DFT results

According to HSE, CuAsP (P21/c) has a calculated lowest direct bandgap of 1.42 eV.
At the r²SCAN level, double perovskite ReSr2LiO6 (Fm-3m) shows an E_form of -2.6 eV/atom.
At the r²SCAN level, Zn3Y (Pnma) shows a calculated density of 6.56 g/cm3, a ΔE vs. competing phases of -4 meV/atom, a cohesive energy per atom of 2.54 eV/atom and a DOS(EF) of 0.42 per eV per atom.
According to r2SCAN with independent particles and HSE06's gap, AsSeBr (P21/m) has a difference in optical absorption threshold between polarizations of 0.27 eV.
At the r²SCAN level, LaBN (Cmcm) shows a magnetic moment per atom of 0.0 μB per atom.
At the r2SCAN+rVV10 level, ThCu2Te3 (Cmcm) shows a calculated E_gap of 0.3 eV.
According to r2SCAN+rVV10, LaLiBr4 (I41/a) has an E_form of -2.1 eV/atom.
According to GGA-PBEsol, AuCu3-type Sn3Th has an E_form of -0.5 eV/atom.
At the r²SCAN level, PdZrSb (P63mc) shows a calculated density of 8.81 g/cm3, a cohesive energy per atom of 4.88 eV/atom and a DOS(EF) of 0.336 per eV per atom.
At the r²SCAN level, TlAcSe2 (P63/mmc) shows a calculated density of 7.05 g/cm3, a ΔE vs. competing phases of 12 meV/atom and a cohesive energy per atom of 4.32 eV/atom.
According to r²SCAN, Li2Cd3SiSb4 (I-42m) has a volume of 27 Å³/atom.
At the r²SCAN level, Rb2ZnTiSe4 (C2) shows a magnetic moment per atom of 0.0 μB per atom.
At the r2SCAN+rVV10 level, InBF4 (P-43m) shows an E_form of -2.7 eV/atom.
At the r2SCAN+rVV10 level, PdP4S3 (I-43m) shows a static dielectric constant κ of 6.
According to r2SCAN+rVV10, MoTe2 (Pmn21) has a magnetic moment per atom of 0.0 μB per atom.
According to linear response in PBEsol, BaAuSi (P213) has an EPC constant λ of 0.29.